Simulation summary

4H-silicon carbide, Cl–Si complex (ClC–SiC), 4H polytype, charge +2, spin 1/2, on the hexagonal site of C and the quasi-cubic site of C, about Cs symmetry, nucleus: C with 4 Si at 1.87 to 1.89 Å, 4.38 Å from the atom with the most spin; DD-PBE0 on HSE06 geometries; isotropic HFCC for ¹³C 23.9 MHz; b(¹³C) (where A∥ = a + 2b) 1.58 MHz; atomic spin population (Voronoi partitioning) 0.017 electrons
diamond (carbon), substitutional Sc (ScC), charge 0, spin 1/2, about Cs symmetry, nucleus: C with 4 C at 1.46 to 1.56 Å, 1.46 Å from the atom with the most spin, mean of 2 alike; r2SCAN on HSE06 geometries (remark: in a test radical the isotropic part was over 25% off the all-electron value); isotropic HFCC for ¹³C -5.16 MHz; b(¹³C) (where A∥ = a + 2b) 1.07 MHz
beta-silicon nitride (#176), C–Ti complex (CSi–TiSi), charge -3, spin 1/2, about C1 symmetry, nucleus: C with 3 N at 1.43 to 1.51 Å and 1 Si at 1.88 Å, part of the defect, 3.12 Å from the atom with the most spin; HSE; isotropic HFCC for ¹³C 2.65 MHz; b(¹³C) (where A∥ = a + 2b) 0.55 MHz; atomic spin population (Voronoi partitioning) -0.001 electrons